DFT results

compound & system & theory & remark & energy of the transition state less that on the clean surface, both relative to the gas [eV] \\
\hline
reaction TiCpCl3* + H* → TiCl3* + CpH* on Al-terminated γ-TiAl(110) precovered with 6.6 H per nm² & 1.37 nm² cell & r2SCAN+rVV10//rev-vdW-DF2 & the same calculation in rev-vdW-DF2 missed its lab check on clean surfaces' barriers; the energy of spin polarization is rev-vdW-DF2's; the layer rearranges into a lower form than its reference; the clean surface's value is doubtful; the slab's lower magnetic state isn't used; it binds differently on the clean surface & -0.09 \\